Calculated properties

Within r2SCAN meta-GGA, Mn2PtAl [I-4m2] is found to have a shear modulus of 68.3 GPa, a Young's modulus of 175 GPa, a Poisson ratio of 0.28, a density of 9.61 g/cm³, a hydrostatic bulk modulus of 135 GPa and a universal anisotropy index of 1.1.
Within r2SCAN + spin-orbit coupling, Y3Ge6N11 [P4bm] is found to have a valence spin splitting of 0.00 meV and a conduction spin splitting of 0.00 meV.
Na2NpSnO6 [P21/c] was studied in r2SCAN+U, where its mean Bader basin volume (Na) equals 8.2 Å³, its mean Bader basin volume (Np) equals 13.9 Å³, its mean Bader basin volume (Sn) equals 9.9 Å³ and its mean Bader basin volume (O) equals 14.5 Å³.
Ba2Pd [P63mc] was studied in r2SCAN+rVV10, where its colour CIELAB (L*) equals 73, its colour CIELAB (a*) equals -3, its colour CIELAB (b*) equals 13 and its colour CIELAB (C*) equals 14.
ZrNi2Pt [P4/mmm] was studied in r2SCAN meta-GGA, where its nearest neighbours (Ni–Pt) equals 2.70 Å and its nearest neighbours (Zr–Ni) equals 2.70 Å.
BaZnPF [P4/nmm] was studied in r2SCAN meta-GGA, where its mean Bader basin volume (Ba) equals 24.4 Å³, its mean Bader basin volume (Zn) equals 13.8 Å³, its mean Bader basin volume (P) equals 28.6 Å³ and its mean Bader basin volume (F) equals 14.6 Å³.
Zr5AuBi3 [P63/mcm] was studied in r2SCAN meta-GGA, where its permittivity at 633 nm (ε1) equals 1.5 and its permittivity at 633 nm (ε2) equals 18.
Y2Au2Pb [P42/mnm] was studied in r2SCAN meta-GGA, where its width of hyperbolic range equals 0.00 eV and its mean interband ε2 from 800 to 2500 nm equals 47.
HgC2NH2I2 [P-1] was studied in r2SCAN+rVV10, where its elastic constant (C11) equals 14.8 GPa, its elastic constant (C12) equals 7.6 GPa, its elastic constant (C13) equals 6.7 GPa, its elastic constant (C22) equals 20.8 GPa, its elastic constant (C23) equals 3.9 GPa and its elastic constant (C33) equals 20.9 GPa.
Within r2SCAN meta-GGA, Sr3InGaSi2 [Imm2] is found to have a daylight through a 10 nm film of 28 %, a width of hyperbolic range of 0.44 eV and a mean interband ε2 from 800 to 2500 nm of 8.9.
C4H24Cl7LuN4 [Pba2] was studied in r2SCAN+rVV10, where its formation energy equals -0.71 eV/atom.
Within r2SCAN+U+rVV10, K2Fe2Br7 [P-1] is found to have a calculated band gap of 1.51 eV.
Within r2SCAN+rVV10, C2H5NaO6P2Zn [P21/c] is found to have a field gradient Vzz (Na) of -1.18 ×10²¹ V/m², a field gradient's asymmetry (Na) of 0.91, a quadrupole coupling size (Na) of 2.96 MHz, a highest NQR line (Na) of 1.67 MHz, a field gradient Vzz (Zn) of 2.48 ×10²¹ V/m² and a field gradient's asymmetry (Zn) of 0.62.
BiRuO5 [P1] was studied in r2SCAN+rVV10, where its elastic constant (C45) equals 2.9 GPa, its elastic constant (C46) equals -2.7 GPa and its elastic constant (C56) equals -1.7 GPa.
β-Ba3Ge4 was studied in r2SCAN meta-GGA, where its nearest neighbours (Ge–Ge) equals 2.56 Å and its nearest neighbours (Ba–Ge) equals 3.27 Å.
Within r2SCAN+rVV10, K2AcNpTe4 [P2/m] is found to have a net magnetic moment of 0.00 μB/atom.
Within r2SCAN + spin-orbit coupling, C20H18O8 [P-1] is found to have a valence spin splitting of 0.00 meV, a valence spin splitting coefficient α of 0.00 eV Å, a conduction spin splitting of 0.00 meV and a conduction spin splitting coefficient α of 0.00 eV Å.
K2Co(OH)6 [R-3] was studied in r2SCAN+U, where its largest spin moment within a sphere equals 1.01 μB.
Sc2RhZn3 [R-3m] was studied in r2SCAN meta-GGA, where its formation energy equals -0.56 eV/atom.
YPd7Sb2 [I4/mmm] was studied in r2SCAN meta-GGA, where its states at the Fermi level equals 0.41 per eV per atom.
Ba2FePdO6 [Fm-3m] was studied in r2SCAN+U, where its volume equals 12.9 Å³/atom.
Within r2SCAN+rVV10 shifted to the HSE06 gap, KNbH2Cl8 [P-1] is found to have an onset of direct absorption at 1 per μm of 3.56 eV, a calculated onset above band gap of 0.09 eV, an onset of direct absorption at 10 per μm of 3.65 eV, a direct absorption at 589 nm of 0.00 per μm and an efficiency of an ideal solar cell 0.5 μm thick by direct absorption of 1.0 %.
Within r2SCAN+U+rVV10 shifted to the HSE06 gap, RbKCo2Cl8 [P-1] is found to have a refractive index at 589 nm (at 52° from b) of 1.90, a refractive index at 589 nm (at 23° from a) of 1.94 and a refractive index at 589 nm (at 37° from c) of 1.95.
Within r2SCAN meta-GGA, RbTaSi3O9 [P-6c2] is found to have an electron mass (along c) of 1.2 m_e.